Simulation summary

evGW0@PBEsol run on BiNa2SbO4 in No. 5 finished: theoretical VBM–CBM gap = 2.27 eV
hybrid DFT (HSE06) run on Al4PbBaS8 in No. 89 finished: theoretical VBM–CBM gap = 4.05 eV